Computed values

compound; case; functional; remark; result
silicon (100) surface in the 2×1 reconstruction with one hydrogen atom at each end of every dimer; etch step (*Si)2(*SiH)Si• + Cl2(g) → (*Si)2(*SiH)SiCl + Cl(g) (the dangling bond taking Cl from Cl2), 1.18 nm² cell; RPBE//r2SCAN+rVV10; "not checked against measurements; other bonds change too"; desorption energy of the gas-phase product 1.34 eV
SiO2(101) surface in the α-cristobalite phase with a silanol number of 4.9 OH/nm² (single silanols); "etch step (*O)3SiF + HF(g) + H2O(g) → (*O)2SiF2 + *OH + H2O(g) (HF breaking the Si-O back bond, with H2O as the proton's relay; biaxially strained by -2%), 1.57 nm² cell"; r2SCAN+rVV10; "not checked against measurements; a better way to the gas may need less"; desorption energy of the gas-phase product 0.72 eV
otherwise clean silicon(001) with the 2×1 reconstruction; reaction CH3* + H* → CH4(g) (recombinative desorption) at facing atoms of two dimer rows (Si-CH3 and Ge-H), 2.36 nm² cell; rev-vdW-DF2//r2SCAN+rVV10; "not checked against measurements; a bare dimer is flat rather than buckled in some state; a structure isn't fully relaxed; includes a rearrangement after desorption"; desorption energy E_des of the gaseous product -0.70 eV
β-Si3N4(0001) with 6.0 NH2 and 6.0 NH per nm²; reaction N-H* + AlH3(NEtMe2) → N-AlH2(NEtMe2)* + H2 (first ligand exchange), 1.50 nm² cell; HSE06-D3(BJ)//r2SCAN+rVV10 with a CCSD(T) cluster correction; "not checked against measurements; includes a rearrangement after desorption"; desorption energy E_des of the gaseous product -0.25 eV